According to PET-OMat-S (machine-learned potential), Ti<sub>6</sub>Li<sub>2</sub>ZnSn<sub>3</sub> (C2/m) has a S-wave velocity of the polycrystalline material of 2.941 km s⁻¹ and a Debye temperature from elastic constants of 375.9 K.